First-principles data

formula, space group, system, theory, remark, ΔV/V0 at shear strain γ = 11.4% [%], ΔV/V0 at shear strain γ = 11.8% [%], ΔV/V0 at shear strain γ = 12.2% [%], ΔV/V0 at shear strain γ = 14% [%]
niobium(III) nitride, #225, "under (001)[100] shear, all other stress components relaxed", DFT (r2SCAN), "in r2SCAN the structure is unstable, or nearly so, even before it's strained", 0.1, 0.1, 0.1, 0.1